harmonic transition-state theory on optB88-vdW//rev-vdW-DF2 gives the reaction Rh(C2H4)2(Cp)* → Rh(cyclo[CCHCHCHCH])(C2H4)2* + H* on Rh(111) precovered with 1.3 (Cp) per nm² (1.57 nm² cell) (remark: the same calculation in rev-vdW-DF2 missed its lab check on clean surfaces' barriers; may be too fast, as any rise to the separated fragments isn't counted) a log10(kf/s⁻¹) at 200 °C of 8.8, a log10(kf/s⁻¹) at 300 °C of 9.6 and a log10(kf/s⁻¹) at 400 °C of 10.1.
harmonic transition-state theory on rev-vdW-DF2 gives *BH2Cl → *BH2 + *Cl over Ir(111) (remark: this method missed its lab check on barriers; the barrier may be far too high, as the path may not begin at the reactant's lowest pose; further bonds break past the saddle) a log10(kf/s⁻¹) at 200 °C of 1.0, a log10(kf/s⁻¹) at 300 °C of 3.3, a log10(kf/s⁻¹) at 400 °C of 4.9, a log10 of the reverse rate constant in s⁻¹ at 300 °C, per site at unit coverages of 1.3 and a log10 of the reactive sticking probability at 300 °C of 0.0.
harmonic transition-state theory on r²SCAN+rVV10//rev-vdW-DF2 predicts that the decomposition of chemisorbed or physisorbed HCHO to surface-bound CH2 and O on Al/Ir-terminated IrAl(110) (remark: the same calculation in rev-vdW-DF2 missed its lab check on barriers) has a log10(kf/s⁻¹) at 200 °C of 8.5, a log10(kf/s⁻¹) at 300 °C of 9.3, a log10(kf/s⁻¹) at 400 °C of 9.9, a log10 of the reverse rate constant in s⁻¹ at 300 °C, per site at unit coverages of 5.0 and a log10 of the reactive sticking probability at 300 °C of 0.0.
harmonic transition-state theory on optB88-vdW//rev-vdW-DF2 predicts that the reaction AlH(N(CH3)3)* → Al(N(CH3)3)* + H* on Al-terminated θ-CuAl2(001) (remark: the same calculation in rev-vdW-DF2 missed its lab check on barriers; the surface itself rearranges) has a log10(kf/s⁻¹) at 200 °C of 10.2, a log10(kf/s⁻¹) at 300 °C of 10.7, a log10(kf/s⁻¹) at 400 °C of 11.0 and a log10 of the reverse rate constant in s⁻¹ at 300 °C, per site at unit coverages of 11.3.
harmonic transition-state theory on optB88-vdW//rev-vdW-DF2 gives the reaction CH3CHCH2* → CH3CHCH* + H* on Ru(10-15) (remark: the same calculation in rev-vdW-DF2 missed its lab check on barriers) a log10(kf/s⁻¹) at 200 °C of 8.3, a log10(kf/s⁻¹) at 300 °C of 9.1, a log10(kf/s⁻¹) at 400 °C of 9.7, a log10 of the reverse rate constant in s⁻¹ at 300 °C, per site at unit coverages of 9.3 and a log10 of the reactive sticking probability at 300 °C of 0.0.
harmonic transition-state theory on RPBE//rev-vdW-DF2 gives the reaction HI* + O* → OH* + I* on Mo(321) a log₁₀(k1/s⁻¹), forward step, per site with θ = 1 for each adsorbed reactant, T = 200 °C of 11.9, a log₁₀(k1/s⁻¹), forward step, per site with θ = 1 for each adsorbed reactant, T = 300 °C of 12.0, a log₁₀(k1/s⁻¹), forward step, per site with θ = 1 for each adsorbed reactant, T = 400 °C of 12.1 and a log10 of the reverse rate constant in s⁻¹ at 300 °C, per site at unit coverages of -2.7.
harmonic transition-state theory on optB88-vdW//rev-vdW-DF2 predicts that *CH2CC → *CHCC + *H on TaSi2(10-12) (Si-terminated) (remark: the same calculation in rev-vdW-DF2 missed its lab check on barriers) has a log10(kf/s⁻¹) at 200 °C of 6.4, a log10(kf/s⁻¹) at 300 °C of 7.5 and a log10(kf/s⁻¹) at 400 °C of 8.4.
harmonic transition-state theory on RPBE//rev-vdW-DF2 predicts that the decomposition of the PF adsorbate to F and P adatoms on mixed Al/Ni-terminated NiAl(110) (remark: the saddle is mainly another motion than the bond's breaking) has a log10(kf/s⁻¹) at 200 °C of 7.9, a log10(kf/s⁻¹) at 300 °C of 8.8, a log10(kf/s⁻¹) at 400 °C of 9.4 and a log10 of the reverse rate constant in s⁻¹ at 300 °C, per site at unit coverages of 2.4.
harmonic transition-state theory on rev-vdW-DF2 gives the RuCl2(CO)3* + AlH3* → RuCl(CO)3* + AlH3Cl* step on the (100) surface of RuAl with Al termination (remark: this method missed its lab check on barriers; no saddle, as the path falls straight to the products) a log₁₀(k1/s⁻¹), forward step, per site with θ = 1 for each adsorbed reactant, T = 200 °C of 10.4, a log₁₀(k1/s⁻¹), forward step, per site with θ = 1 for each adsorbed reactant, T = 300 °C of 10.8, a log₁₀(k1/s⁻¹), forward step, per site with θ = 1 for each adsorbed reactant, T = 400 °C of 11.0 and a log10 of the reverse rate constant in s⁻¹ at 300 °C, per site at unit coverages of 2.0.
harmonic transition-state theory on rev-vdW-DF2 gives H loss from Ta(NH)Cl2* to give TaNCl2* and H* on the N-terminated (10-11) facet of epsilon-TaN (remark: this method missed its lab check on barriers; the barrier may be far too high, as the path may not begin at the reactant's lowest pose) a log10(kf/s⁻¹) at 200 °C of 3.6, a log10(kf/s⁻¹) at 300 °C of 5.3, a log10(kf/s⁻¹) at 400 °C of 6.4 and a log10 of the reverse rate constant in s⁻¹ at 300 °C, per site at unit coverages of -1.5.
harmonic transition-state theory on RPBE//rev-vdW-DF2 predicts that *SiCl2F2 → *SiCl2F + *F on Mo3Si(110) (Si-terminated) (remark: DFT didn't follow the whole path; the reactant is unbound in this method, so this means little) has a log10(kf/s⁻¹) at 200 °C of 5.2, a log10(kf/s⁻¹) at 300 °C of 6.3 and a log10(kf/s⁻¹) at 400 °C of 7.2.
harmonic transition-state theory on rev-vdW-DF2 predicts that the surface step CNH2* ⟶ NH2* + C* on the silicon-terminated (112) facet of tetragonal MoSi2 (remark: this method missed its lab check on barriers) has a log10(kf/s⁻¹) at 200 °C of 1.3, a log10(kf/s⁻¹) at 300 °C of 3.3 and a log10(kf/s⁻¹) at 400 °C of 4.6.